| formula | symmetry | method | adsorption energy of CO by HSE06+D4 [eV] |
|---|---|---|---|
| TiGe2O6(110) surface | No. 15 | the study of adsorption in HSE06+D4 (starting from r2SCAN's structures) | -0.26 |